Simulation summary

Compound  Space group  Case  Theory  Remark  Generalised configuration coordinate offset ΔQ between the +5 and +4 charge states [amu^½ Å]  Maximum atomic displacement between charge states +5 and +4 [angstrom]
HfZrO4 (hafnium zirconate)  Pc  N_i center, net magnetization 0 μB (q = +5), 1 μB (q = +4), metastable geometry for q = +5  hybrid DFT (HSE06)  one charge is never the lowest (negative U); an unsure charge correction; a lower structure may be missing  3.37  0.35